[PBEsol] wurtzite AlN with Nd on 25% of the cation sites, stress-free, one quasi-random Al36Nd12N48 cell, single domain (remark: not checked against measurements): C11 = 247 GPa, C12 = 118 GPa, C13 = 105 GPa, C33 = 256 GPa, C44 = 67 GPa
[PBEsol] AlN (wurtzite), Zn content 8.33% and Hf content 8.33% of cation sites, (0001) thin film under -1% biaxial strain, one quasirandom Al₄₀Zn₄Hf₄N₄₈ supercell, monodomain state (remark: not checked against measurements): C11 = 352 GPa, C12 = 151 GPa, C13 = 118 GPa, C33 = 323 GPa, C44 = 93 GPa
[r2SCAN] scandium-doped wurtzite GaN (50% of cation sites) with dopants only in alternate basal planes, monodomain state, Ga₂₄Sc₂₄N₄₈ cell at its equilibrium lattice parameters (remark: not checked against measurements): C11 = 267 GPa, C12 = 120 GPa, C13 = 119 GPa, C33 = 209 GPa, C44 = 58 GPa
[LDA] Ca-substituted polar orthorhombic HfO₂ with Ca on 3.12% of cation sites and 1.56% of the O sites vacant to compensate it, Hf₃₁CaO₆₃ SQS (one configuration), (001) film, in-plane strain -2% biaxial, single domain, long axis labelled 1, polarization axis labelled 3 with its sense taken from the fluorite parent (remark: not checked against measurements): C11 = 466 GPa, C22 = 407 GPa, C33 = 431 GPa, C23 = 157 GPa, C13 = 160 GPa, C12 = 214 GPa
[PBEsol] Ca-substituted polar orthorhombic Hf₀.₅Zr₀.₅O₂ with Ca on 3.12% of cation sites and 1.56% of the O sites vacant to compensate it, Zr₁₆Hf₁₅CaO₆₃ SQS (one configuration), (111) film, in-plane strain +1% biaxial, single domain, long axis labelled 1, polarization axis labelled 3 with its sense taken from the fluorite parent (remark: not checked against measurements): C11 = 333 GPa, C22 = 366 GPa, C33 = 366 GPa, C23 = 121 GPa, C13 = 104 GPa, C12 = 131 GPa
[r2SCAN+rVV10] Nd-substituted polar orthorhombic HfO₂ with Nd on 6.25% of cation sites and 1.56% of the O sites vacant to compensate it, Hf₃₀Nd₂O₆₃ SQS (one configuration), (001) film, in-plane strain -2% biaxial, single domain, long axis labelled 1, polarization axis labelled 3 with its sense taken from the fluorite parent (remark: not checked against measurements): C11 = 437 GPa, C22 = 386 GPa, C33 = 413 GPa, C23 = 145 GPa, C13 = 141 GPa, C12 = 188 GPa
[r2SCAN] cation-deficient wurtzite Al₀.₇₅Sc₀.₂₅N with 2.08% of cation sites vacant to compensate Zr on 6.25% of cation sites, (0001) thin film under +1% biaxial strain, one quasirandom Al₃₂Sc₁₂Zr₃N₄₈ supercell, monodomain state (remark: not checked against measurements): C11 = 293 GPa, C12 = 141 GPa, C13 = 122 GPa, C33 = 203 GPa, C44 = 112 GPa
[r2SCAN] Y,Ce-codoped polar orthorhombic (Pca2_1) ZrO₂ with Y on 6.25% and Ce on 3.12% of the cation sites and compensating vacancies on 1.56% of the O sites, stress-free, one Zr₂₉Y₂CeO₆₃ SQS, monodomain, 1 = long axis, 3 = polarization direction with fluorite as the nonpolar reference (remark: not checked against measurements): C11 = 333 GPa, C22 = 371 GPa, C33 = 371 GPa, C23 = 124 GPa, C13 = 106 GPa, C12 = 132 GPa
[r2SCAN+rVV10] GaN (wurtzite), Mg content 25% and Mo content 8.33% of cation sites, stress-free, Ga₃₂Mg₁₂Mo₄N₄₈ SQS supercell, one configuration, monodomain (remark: not checked against measurements; the gap is narrow, which makes responses unsure): C11 = 273 GPa, C12 = 114 GPa, C13 = 94 GPa, C33 = 275 GPa, C44 = 74 GPa
[r2SCAN] B-substituted wurtzite Al₀.₆₇Sc₀.₃₃N (8.33% cation-site substitution), (0001) thin film under +2% biaxial strain, one quasirandom Al₂₈Sc₁₆B₄N₄₈ supercell, monodomain state (remark: not checked against measurements): C11 = 285 GPa, C12 = 133 GPa, C13 = 119 GPa, C33 = 166 GPa, C44 = 111 GPa
[r2SCAN] orthorhombic Pca2_1 ZrO₂:Al (6.25% of cation sites) with compensating vacancies on 1.56% and additional uncompensated vacancies on 1.56% of the O sites, stress-free, one Zr₃₀Al₂O₆₂ SQS, monodomain, 1 = long axis, 3 = polarization direction with fluorite as the nonpolar reference (remark: not checked against measurements): C11 = 305 GPa, C22 = 371 GPa, C33 = 374 GPa, C23 = 126 GPa, C13 = 92 GPa, C12 = 120 GPa
[r2SCAN] wurtzite AlN with Ca on 33.3% of the cation sites and V on 16.7% of the cation sites, stress-free, one quasi-random Al24Ca16V8N48 cell, single domain (remark: not checked against measurements): C11 = 151 GPa, C12 = 60 GPa, C13 = 76 GPa, C33 = 179 GPa, C44 = 37 GPa
[r2SCAN] wurtzite AlN with Si on 8.33% of the cation sites and C on 8.33% of the anion sites, stress-free, one quasi-random Al44Si4C4N44 cell, single domain (remark: not checked against measurements): C11 = 410 GPa, C12 = 136 GPa, C13 = 103 GPa, C33 = 382 GPa, C44 = 124 GPa
[r2SCAN] P-doped wurtzite Al₀.₇₅Sc₀.₂₅N (4.17% anion substitution), stress-free, Al₃₆Sc₁₂P₂N₄₆ SQS supercell, one configuration, monodomain (remark: not checked against measurements): C11 = 317 GPa, C12 = 142 GPa, C13 = 117 GPa, C33 = 263 GPa, C44 = 99 GPa
[LDA] polar orthorhombic (Pca21) ZrO2 with Ce on 12.5% of the cation sites, (001) film at 0% biaxial strain, one quasi-random Zr28Ce4O64 cell, single domain, axis 1 the long one and 3 along the polarization as counted from fluorite (remark: not checked against measurements): C11 = 374 GPa, C22 = 387 GPa, C33 = 377 GPa, C23 = 143 GPa, C13 = 138 GPa, C12 = 161 GPa
[PBEsol] cation-deficient wurtzite Al₀.₇₅Sc₀.₂₅N with 2.08% of cation sites vacant to compensate Zr on 6.25% of cation sites, stress-free, Al₃₂Sc₁₂Zr₃N₄₈ SQS supercell, one configuration, monodomain (remark: not checked against measurements): C11 = 286 GPa, C12 = 150 GPa, C13 = 126 GPa, C33 = 193 GPa, C44 = 100 GPa
[HSE06] orthorhombic Pca2_1 Hf₀.₅Zr₀.₅O₂:La (6.25% of cation sites) with compensating vacancies on 1.56% and additional uncompensated vacancies on 1.56% of the O sites, stress-free, one Hf₁₅Zr₁₅La₂O₆₂ SQS, monodomain, 1 = long axis, 3 = polarization direction with fluorite as the nonpolar reference (remark: not checked against measurements): C11 = 328 GPa, C22 = 372 GPa, C33 = 370 GPa, C23 = 121 GPa, C13 = 97 GPa, C12 = 126 GPa
[HSE06] GaN (wurtzite), Li content 2.08% and Hf content 4.17% of cation sites, stress-free, Ga₄₅Hf₂LiN₄₈ SQS supercell, one configuration, monodomain (remark: not checked against measurements): C11 = 345 GPa, C12 = 131 GPa, C13 = 101 GPa, C33 = 362 GPa, C44 = 94 GPa
[r2SCAN+rVV10] Eu-substituted polar orthorhombic HfO₂ with Eu on 6.25% of cation sites and 1.56% of the O sites vacant to compensate it, stress-free, one Hf₃₀Eu₂O₆₃ SQS, monodomain, 1 = long axis, 3 = polarization direction with fluorite as the nonpolar reference (remark: not checked against measurements): C11 = 382 GPa, C22 = 390 GPa, C33 = 384 GPa, C23 = 128 GPa, C13 = 116 GPa, C12 = 150 GPa
[r2SCAN+rVV10] Mg-substituted wurtzite ZnO (50% cation-site substitution), (0001) thin film under -2% biaxial strain, one quasirandom Zn₂₄Mg₂₄O₄₈ supercell, monodomain state (remark: not checked against measurements): C11 = 215 GPa, C12 = 128 GPa, C13 = 110 GPa, C33 = 230 GPa, C44 = 39 GPa
[HSE06] Ge-doped polar orthorhombic (Pca2_1) ZrO₂ with Ge on 3.12% of the cation sites and uncompensated vacancies on 3.12% of the O sites, stress-free, one Zr₃₁GeO₆₂ SQS, monodomain, 1 = long axis, 3 = polarization direction with fluorite as the nonpolar reference (remark: not checked against measurements): C11 = 323 GPa, C22 = 366 GPa, C33 = 359 GPa, C23 = 121 GPa, C13 = 95 GPa, C12 = 125 GPa
[PBEsol] AlN (wurtzite), Mg content 8.33% and Hf content 8.33% of cation sites, (0001) thin film under -1% biaxial strain, one quasirandom Al₄₀Mg₄Hf₄N₄₈ supercell, monodomain state (remark: not checked against measurements): C11 = 346 GPa, C12 = 149 GPa, C13 = 117 GPa, C33 = 306 GPa, C44 = 95 GPa
[HSE06] wurtzite GaN with Be on 8.33% of the cation sites and Ge on 8.33% of the cation sites, stress-free, one quasi-random Ga40Be4Ge4N48 cell, single domain (remark: not checked against measurements): C11 = 370 GPa, C12 = 130 GPa, C13 = 94 GPa, C33 = 395 GPa, C44 = 102 GPa
[r2SCAN+rVV10] wurtzite Al0.67Sc0.33N with B on 2.08% of the cation sites, stress-free, one quasi-random Al31Sc16BN48 cell, single domain (remark: not checked against measurements): C11 = 308 GPa, C12 = 150 GPa, C13 = 134 GPa, C33 = 208 GPa, C44 = 104 GPa
[r2SCAN+rVV10] wurtzite AlN with Zn on 8.33% of the cation sites and Ti on 8.33% of the cation sites, (0001) film at +1% biaxial strain, one quasi-random Al40Zn4Ti4N48 cell, single domain (remark: not checked against measurements): C11 = 357 GPa, C12 = 132 GPa, C13 = 114 GPa, C33 = 303 GPa, C44 = 114 GPa
[r2SCAN+rVV10] polar orthorhombic (Pca21) HfO2 with Al on 12.5% of the cation sites and Ta on 12.5% of the cation sites, stress-free, one quasi-random Hf24Al4Ta4O64 cell, single domain, axis 1 the long one and 3 along the polarization as counted from fluorite (remark: not checked against measurements): C11 = 210 GPa, C22 = 373 GPa, C33 = 353 GPa, C23 = 111 GPa, C13 = 28 GPa, C12 = 79 GPa
[r2SCAN+rVV10] wurtzite GaN with Lu on 33.3% of the cation sites, (0001) film at -2% biaxial strain, one quasi-random Ga32Lu16N48 cell, single domain (remark: not checked against measurements): C11 = 274 GPa, C12 = 147 GPa, C13 = 128 GPa, C33 = 264 GPa, C44 = 58 GPa
[PBEsol] AlN (wurtzite), Zn content 8.33% and Sn content 8.33% of cation sites, stress-free, Al₄₀Zn₄Sn₄N₄₈ SQS supercell, one configuration, monodomain (remark: not checked against measurements): C11 = 347 GPa, C12 = 131 GPa, C13 = 105 GPa, C33 = 329 GPa, C44 = 97 GPa
[PBEsol] La-substituted wurtzite GaN (8.33% cation-site substitution), (0001) thin film under +1% biaxial strain, one quasirandom Ga₄₄La₄N₄₈ supercell, monodomain state (remark: not checked against measurements): C11 = 276 GPa, C12 = 111 GPa, C13 = 95 GPa, C33 = 303 GPa, C44 = 78 GPa
[r2SCAN+rVV10] wurtzite Al0.67Sc0.33N with Y on 16.7% of the cation sites, (0001) film at -2% biaxial strain, one quasi-random Al24Sc16Y8N48 cell, single domain (remark: not checked against measurements): C11 = 261 GPa, C12 = 155 GPa, C13 = 134 GPa, C33 = 199 GPa, C44 = 79 GPa
[r2SCAN+rVV10] w-Ga₀.₇₅Sc₀.₂₅N with mutually compensating cation and nitrogen vacancies (4.17% and 4.17% of the respective sublattices), stress-free, Ga₃₄Sc₁₂N₄₆ SQS supercell, one configuration, monodomain (remark: not checked against measurements): C11 = 248 GPa, C12 = 105 GPa, C13 = 87 GPa, C33 = 244 GPa, C44 = 61 GPa
[PBEsol] Zn-substituted polar orthorhombic ZrO₂ with Zn on 3.12% of cation sites and 1.56% of the O sites vacant to compensate it, Zr₃₁ZnO₆₃ SQS (one configuration), (001) film, in-plane strain 0% biaxial, single domain, long axis labelled 1, polarization axis labelled 3 with its sense taken from the fluorite parent (remark: not checked against measurements): C11 = 341 GPa, C22 = 358 GPa, C33 = 358 GPa, C23 = 123 GPa, C13 = 108 GPa, C12 = 134 GPa